Calculated properties

r²SCAN predicts that TiV3Si2C6 in P3m1 (lattice fixed to that of TiMo3Si2C6) has a mean nearest-neighbor separation of 1.957 Å and an average nearest-neighbor distance at the 4-coordinate V site of 1.993 Å.
GGA-PBEsol predicts that TiIn3C3 in P63/mmc (lattice fixed to that of ScIn3C3) has a mean nearest-neighbor separation of 2.267 Å and an average nearest-neighbor distance at the 6-coordinate Ti site of 2.420 Å.
GGA-PBEsol predicts that Co4SiGe in Pmc21 (lattice fixed to that of Ru4SiGe) has a mean nearest-neighbor separation of 2.436 Å and an average nearest-neighbor distance at the 13-coordinate Co site of 2.712 Å.
GGA-PBEsol gives SmIn2O4Cl in P4/mmm (lattice fixed to that of SmBi2O4Cl) a mean nearest-neighbor separation of 2.324 Å and an average nearest-neighbor distance at the 4-coordinate In site of 2.115 Å.
r²SCAN gives In6GaN7 in R3 (uniaxial [1-100] strain of +2.4%, laterally clamped) a mean nearest-neighbor separation of 2.103 Å, a minimum first-shell coordination distance d_min of Ga of 1.983 Å and a distance from Ga to its farthest first-shell neighbor of 2.003 Å.
HSE gives Rb2KAu3Bi2 in R-3m (sheared by +3% between the [0001] and [11-20] axes) a mean nearest-neighbor separation of 3.131 Å, a minimum first-shell coordination distance d_min of Rb of 3.592 Å and a distance from Rb to its farthest first-shell neighbor of 4.321 Å.
GGA-PBEsol gives UAl2 in Fd-3m (+2.4% uniaxial strain along [001], other dimensions held) a mean nearest-neighbor separation of 2.849 Å, a minimum first-shell coordination distance d_min of Al of 2.692 Å and a distance from Al to its farthest first-shell neighbor of 2.724 Å.
HSE predicts that NaCuI6 in P-1 (lattice fixed to that of NaAuI6) has a mean nearest-neighbor separation of 2.676 Å and an average nearest-neighbor distance at the 4-coordinate Cu site of 2.554 Å.
r²SCAN gives L12 Pt3Ga (sheared by +2.25% between the [110] and [001] axes) a mean nearest-neighbor separation of 2.743 Å, a minimum first-shell coordination distance d_min of Ga of 2.743 Å and a distance from Ga to its farthest first-shell neighbor of 2.787 Å.
r²SCAN predicts that Ta3Ru3GeSi2 in P-62m (lattice fixed to that of Hf3Ru3GeSi2) has a mean nearest-neighbor separation of 2.581 Å and an average nearest-neighbor distance at the 11-coordinate Ta site of 2.881 Å.
GGA-PBEsol predicts that BaAuAg in C2/m (lattice fixed to that of SrAuAg) has a mean nearest-neighbor separation of 2.917 Å and an average nearest-neighbor distance at the 16-coordinate Ba site of 3.502 Å.
r²SCAN gives CoPtSi in P4/nmm (-2.25% uniaxial strain along [001], other dimensions held) a mean nearest-neighbor separation of 2.271 Å, a minimum first-shell coordination distance d_min of Si of 2.239 Å and a distance from Si to its farthest first-shell neighbor of 2.635 Å.
HSE predicts that Ba2MnZnO2SeS in P3m1 (lattice fixed to that of Sr2MnZnO2SeS) has a mean nearest-neighbor separation of 2.178 Å and an average nearest-neighbor distance at the 3-coordinate Ba site of 2.463 Å.
r²SCAN predicts that NbMnC in P-62m (lattice fixed to that of HfMnC) has a mean nearest-neighbor separation of 2.271 Å and an average nearest-neighbor distance at the 11-coordinate Nb site of 2.554 Å.
r²SCAN predicts that SrPdSe in I41md (lattice fixed to that of SrPdTe) has a mean nearest-neighbor separation of 2.885 Å and an average nearest-neighbor distance at the 3-coordinate Se site of 2.652 Å.
r²SCAN+D3(BJ) gives TaPCl in Cm (+2% biaxial strain parallel to (001), zero out-of-plane strain) a mean nearest-neighbor separation of 2.436 Å, a minimum first-shell coordination distance d_min of Ta of 2.428 Å and a distance from Ta to its farthest first-shell neighbor of 2.729 Å.
HSE gives Na2ThSb2 in P-3m1 (sheared by +0.75% between the [1-100] and [11-20] axes) a mean nearest-neighbor separation of 3.094 Å, a minimum first-shell coordination distance d_min of Na of 3.064 Å and a distance from Na to its farthest first-shell neighbor of 3.374 Å.
GGA-PBEsol predicts that Co4PdPt in Cm (lattice fixed to that of Co4PdNi) has a mean nearest-neighbor separation of 2.437 Å and an average nearest-neighbor distance at the 12-coordinate Pt site of 2.535 Å.
HSE06+D3 predicts that As2S2Se in R-3m (+1.5% biaxial strain parallel to (0001), zero out-of-plane strain) has a mean nearest-neighbor separation of 2.550 Å, a minimum first-shell coordination distance d_min of As of 2.494 Å and a distance from As to its farthest first-shell neighbor of 2.772 Å.
HSE gives Sr2GeS3 in C2/c (lattice fixed to that of Sr2SnS3) a mean nearest-neighbor separation of 2.769 Å and an average nearest-neighbor distance at the 6-coordinate Ge site of 2.965 Å.
GGA-PBEsol predicts that BaTaCoO6 in P312 (on the lattice of BaTaRhO6) has a mean nearest-neighbor separation of 1.985 Å and an average nearest-neighbor distance at the 6-coordinate Co site of 1.876 Å.
GGA-PBEsol predicts that Ba2UMnS6 in Fm-3m (uniaxial [110] strain of +1.5%, laterally clamped) has a mean nearest-neighbor separation of 2.637 Å, a minimum first-shell coordination distance d_min of U of 2.518 Å and a distance from U to its farthest first-shell neighbor of 2.528 Å.
r²SCAN predicts that WNbPt2 in Cmmm (lattice fixed to that of WMoPt2) has a mean nearest-neighbor separation of 2.715 Å and an average nearest-neighbor distance at the 12-coordinate Nb site of 2.788 Å.
r²SCAN gives Mo2Ti3Hf2N7 in R3m (lattice fixed to that of Cr2Ti3Hf2N7) a mean nearest-neighbor separation of 2.135 Å and an average nearest-neighbor distance at the 6-coordinate Mo site of 2.173 Å.